Computed values

According to r2SCAN+rVV10, SiSe [P1] has a mass per unit volume of 3.73 g/cm³, an energy relative to the most stable decomposition products of 146 meV atom⁻¹ and a cohesive energy per atom of 3.99 eV per atom.
According to r2SCAN+U, HfTi3O5 [P1] has a net spin moment of 0.00 μB/atom.
At the DFT (r2SCAN) level, Mg2CrAu [C2/m] shows a largest atom-resolved magnetic moment of 3.15 μ_B, a net magnetization of 0.00 T and a Fermi-level spin polarization magnitude of 0.00 %.
According to DFT (r2SCAN), CaHfGe2 [Pnma] has a net spin moment of 0.00 μB/atom.
According to DFT (r2SCAN), Cu4MgO5 [I4/m] has a heat of formation of -1.08 eV per atom.
According to DFT (r2SCAN), delta-TaN has a mass per unit volume of 15.24 g/cm³, a cohesive energy per atom of 7.33 eV per atom and a N(EF) of 0.365 per eV per atom. Measurements on TaN (Fm-3m) find a density of 15.6 g/cm³ (δ, fcc). Measurements on TaN (hexagonal, P-62m) find a cohesive energy of 7.8 eV per atom (atomization enthalpy at 298 K, thermochemical cycle).
According to r2SCAN+rVV10, LiYZrON2 [Imm2] has a K0 of 159 GPa.
At the r2SCANh level, NaCaHf2Ta4O12 [Pmmm] shows a mean atomic volume of 12.2 Å3/atom.
According to DFT (r2SCAN), TiO2 [P42/nnm] has a K0 of 70 GPa. In experiments on TiO2 (rutile, P42/mnm), the bulk modulus is 211 GPa.
According to r2SCAN+rVV10, MoMn3AlAs4 [Pm] (remark: the magnetic order is undecided) has a net spin moment of 1.14 μB/atom.
At the r2SCAN+rVV10 level, CuAu-ordered InGaSb2 (1 1 2) shows an ionisation energy of 4.71 eV.
At the r2SCAN+U level, Pb8Ti8O23 [Pm] shows a computed energy gap of 0.25 eV.
At the DFT (r2SCAN) level, K2Mn3AlGe4 [P4/nmm] shows a net spin moment of 0.00 μB/atom.
At the r2SCAN+rVV10 level, BiGaTiS5 [P4mm] shows a heat of formation of -0.68 eV per atom.
According to r2SCAN+rVV10, CsSmSe2 [R-3m] has a modulus of elasticity in shear of 23 GPa and a Young modulus of 58 GPa.
According to r2SCAN+rVV10, CaPb2 [R-3m] has a heat of formation of -0.42 eV per atom.
According to DFT (r2SCAN), W2MoN5 [Cm] has a largest atom-resolved magnetic moment of 1.19 μ_B, a net magnetization of 0.00 T and an E(lowest non-FM order) − E(FM) of -169 meV per magnetic atom.
At the DFT (r2SCAN) level, the (001) surface of KBC2O6 [C2] shows a γ_surf of 0.40 J/m².
At the hybrid DFT (HSE06) level, PO2 [Pnma] shows a computed energy gap of 6.71 eV.
At the DFT (r2SCAN) level, ScSi [Cmcm] shows a mean atomic volume of 19.3 Å3/atom.
At the r2SCAN+rVV10 level, SnSe7 [P2] shows a computed minimum direct energy gap of 0.27 eV.
According to r2SCAN+rVV10, Sr5GeSb2 [Pnma] has a heat of formation of -1.06 eV per atom.
According to DFT (r2SCAN), Ti2W3Pt [P4/mmm] has a K0 of 242 GPa.
According to DFT (r2SCAN), SrAu4S3 [P4/nmm] has a heat of formation of -0.51 eV per atom.
At the DFT (r2SCAN) level, BaY2O4 [Fd-3m] shows a mass per unit volume of 5.10 g/cm³, an energy relative to the most stable decomposition products of 30 meV atom⁻¹ and a cohesive energy per atom of 6.64 eV per atom.
According to DFT (r2SCAN), Cu3GaSe3 [Cm] has a modulus of elasticity in shear of 27 GPa and a Young modulus of 71 GPa.
At the DFT (r2SCAN) level, BaV3NS4 [Pmmn] shows a largest atom-resolved magnetic moment of 1.55 μ_B, a net magnetization of 0.00 T and an E(lowest non-FM order) − E(FM) of -34 meV per magnetic atom.
At the PBEsol+DMFT at 600 K with a fixed double counting, paramagnetic level, Fe2Pd3CuAl6 [P-3m1] (double counting: fixed, bands: pbesol, kelvin: 600) shows a charge gap of the paramagnetic DMFT solution of 0.0 eV, a ratio of the DMFT effective mass to the band mass of 2.42, a Sommerfeld parameter γ per f.u. in dynamical mean-field theory (DMFT) of 34.5 mJ/(mol K²), a maximum single-axis long-lived local moment of the paramagnetic phase from DMFT of 0.89 μ_B and a maximum root-mean-square z component of the instantaneous local moment in DMFT of 1.84 μ_B.
At the r2SCAN+rVV10 level, Zn3TeSe2O4 [P21] shows a computed energy gap of 0.40 eV.
According to r2SCAN+rVV10, PdZrF8 [Pmn21] has a mean atomic volume of 12.1 Å3/atom.
According to DFT (r2SCAN), HfTi5C6 (1 0 -1) [C2/m] has an electron work function of 4.49 eV.
At the DFT (r2SCAN) level, Re2Ru3Os3Ir4 [Amm2] shows a heat of formation of -0.13 eV per atom.